Computed values

We ran DFT-PBEsol on Pb at the Si position in monoclinic barium gold silicide BaAu<sub>3</sub>Si [P2<sub>1</sub>/m, #11] (1 in 6) and found that its substitution energy is 1.17 eV. We ran DFT-r2SCAN on W substituting for Mn in tau-MnAl [P4/mmm] (1 in 16) and found that its substitution energy is 0.92 eV. When Sn at the Mo position in A15 Mo<sub>3</sub>Ge [Pm-3n, #223] (1 in 24) is calculated with DFT (LDA) (remark: doubtful: it includes the strain energy of another functional's geometry), the substitution energy is 2.78 eV. We ran PET-OMat-S (machine-learned potential) on Sb at the Nb position (site 1 of 2) in hexagonal cobalt niobium sulfide CoNb<sub>3</sub>S<sub>6</sub> [P6<sub>3</sub>22, #182] (1 in 12) and found that its substitution energy is 4.67 eV. We ran DFT-r2SCAN on N substituting for S (next to 4 Cd) in Cd5HgS6 [P2] (1 in 12) and found that its substitution energy is 4.07 eV. When P at the S position (site 2 of 2) in tetragonal Zn<sub>3</sub>S<sub>2</sub>Se [P-4m2, #115] (1 in 16) is calculated with PET-OMat-S (machine-learned potential), the substitution energy is 1.78 eV. When C at the N position in ε-Ti<sub>2</sub>N [P4<sub>2</sub>/mnm, #136] (1 in 8) is calculated with DFT (LDA) (remark: doubtful: it includes the strain energy of another functional's geometry), the substitution energy is 2.84 eV. When Ga at the Fe position in rhombohedral Mn-Fe-Ni compound MnFe<sub>2</sub>Ni<sub>2</sub> [R-3m, #166] (1 in 14) is calculated with DFT-r2SCAN, the substitution energy is -0.58 eV. When Si at the In position (next to 1 In and 3 Se) in monoclinic indium gallium selenide In<sub>2</sub>GaSe<sub>3</sub> [C2/m, #12] (1 in 12) is calculated with r2SCAN+D3(BJ), the substitution energy is 1.93 eV. When Cd at the Zn position in tetragonal Mg-Sc-Zn compound Mg<sub>2</sub>ScZn [P4mm, #99] (1 in 8) is calculated with MACE-MPA-0 (machine-learned potential), the substitution energy is 0.20 eV. When Mg at the Ge position in tetragonal GeS<sub>2</sub> [P4<sub>2</sub>/nmc, #137] (1 in 8) is calculated with HSE06+D3(BJ) (remark: doubtful: it includes the strain energy of another functional's geometry), the substitution energy is 1.08 eV. We ran SG4 on Al at the Sn position (next to 2 Ge and 2 Si) in triclinic Sn<sub>2</sub>GeSi<sub>9</sub> [P1, #1] (1 in 4) (remark: doubtful: it includes the strain energy of another functional's geometry) and found that its substitution energy is 0.12 eV. When La at the Zr position in rhombohedral aluminum zirconium carbide Al<sub>4</sub>Zr<sub>2</sub>C<sub>5</sub> [R-3m, #166] (1 in 8) is calculated with DFT-r2SCAN, the substitution energy is 3.88 eV. We ran DFT-PBEsol on Pb at the vanadium position in rutile VO<sub>2</sub> (1 in 8) and found that its substitution energy is 5.38 eV. When Bi at the Hf position (13-fold site) in tetragonal hafnium telluride Hf<sub>3</sub>Te<sub>2</sub> [I4/mmm, #139] (1 in 15) is calculated with rVV10, the substitution energy is 1.27 eV. We ran DFT-PBEsol on La substituting for Y in YAlO3 [Pnma] (1 in 8) and found that its substitution energy is 0.54 eV.